crystal, symmetry, theory, remark, formation energy per atom [eV/atom]
Hf₂MgO₅, No. 63, r²SCAN, doubtful: it includes the strain energy of another functional's geometry, -3.7
Fe3NiP2, Pmn21, PBEsol, -, -0.6
SrCaSn, Pnma, MACE-MPA-0 (machine-learned potential), -, -0.7
PtIr2Au3, P4mm, r²SCAN, doubtful: it includes the strain energy of another functional's geometry, 0.1
2H-BaMnO₃, No. 194, PBE, not the ground state, -2.3
Al₂AsP, No. 160, LDA, doubtful: it includes the strain energy of another functional's geometry, -0.5
CN₄Nb₂SiZr₄, No. 8, r²SCAN, doubtful: it includes the strain energy of another functional's geometry, -0.9
Hf₂LuZr, No. 187, PBEsol, -, 0.0
YScAlN3, P3m1, SevenNet-0 (machine-learned potential), -, -1.5
Ba₃O₉SnTiZr, No. 38, SevenNet-0 (machine-learned potential), -, -2.9
Li₂O₆Si₂Zn, No. 3, RPBE, doubtful, -2.3
HfN₂W, No. 187, SevenNet-l3i5 (machine-learned potential), doubtful: it relaxed to a cell whose proportions differ from the given one's by over 8%, -0.9